crystal	symmetry	case	method	remark	result
TaSiC2	P63mc	(10-10) surface, 13.9 Å film	GGA-PBE	doubtful: it includes the strain energy of another functional's geometry	surface formation energy 1.46 J/m2
Mg4SnGeSi2N8	P1, #1	-	GGA-PBEsol	-	isotropic aggregate V_S 4.575 km s⁻¹; Debye temperature from elastic wave velocities 667.9 K
ordered Ge0.625Si0.375	Cm, #8	-	GGA-PBEsol	-	computed energy separation between the highest filled and lowest empty states 0.166 eV; computed widest DOS gap near the Fermi level E_F 0.262 eV
Si2P2O(010) slab	Cmc21, #36	film 12.7 angstroms in thickness	GGA-PBE	-	IP 5.23 eV